{"compound": "OH-terminated α-cristobalite SiO2(101) bearing 4.9 single Si–OH groups per square nanometer", "system": "Si atom (in C2H9N2Si; bonded to N and 2 C, and to O of the surface) of the adsorbed product of the step O-SiMe2(NMe2)* + N2H4 → O-SiMe2(NHNH2)* + HNMe2 (earlier: SiMe2(NMe2)2 binds at O-H and loses NMe2 as HNMe2), surface concentration Γ = 0.61 nm⁻²", "method": "r2SCAN ΔSCF on r2SCAN+rVV10 geometries", "remark": "not checked against measurements; the product may have lower forms", "change in Si 2p3/2 binding energy from that of Si bonded to 2 N and 2 C in bis(dimethylamino)dimethylsilane (BDMADMS) vapour [eV]": 1.01, "initial-state part of the Si 2p3/2 shift (relative to Si bonded to 2 N and 2 C in gaseous SiMe2(NMe2)2) [eV]": 1.34, "final-state (screening) part of the Si 2p3/2 shift (relative to Si bonded to 2 N and 2 C in gaseous SiMe2(NMe2)2) [eV]": -0.33}
{"compound": "a-Al2O3 with OH coverage of 7.2 nm⁻²", "system": "Si atom (in C2H6ClSi; bonded to 2 C and Cl, and to O of the surface) of reacted SiMe2Cl2 (split into C2H6ClSi (on O) and Cl (with no bond to the surface)), surface concentration Γ = 0.90 nm⁻²", "method": "PBEsol ΔSCF on r2SCAN+rVV10 geometries", "remark": "not checked against measurements; one small patch, and a learned potential made the glass; the surface is metastable, as it has a lower form; other products may be lower", "core-level Si 2p3/2 binding-energy shift (relative to Si bonded to 2 C and 2 Cl in gaseous SiMe2Cl2) [eV]": -0.93}
{"compound": "hydroxylated monoclinic HfO2(-111) surface (2.3 terminal OH/nm², 2.3 bridging OH/nm²)", "system": "Si atom (in Cl5Si2; bonded to 3 Cl and Si) of the adsorbed product of the step O-H* + Si2Cl6 → O-Si(SiCl3)Cl2* + HCl (SiCl3 = trichlorosilyl), surface concentration Γ = 0.76 nm⁻²", "method": "PBEsol ΔSCF on r2SCAN+rVV10 geometries", "remark": "not checked against measurements; the product may have lower forms", "Si 2p3/2 binding energy minus that of Si bonded to 3 Cl and Si in gaseous Si2Cl6 [eV]": -2.36}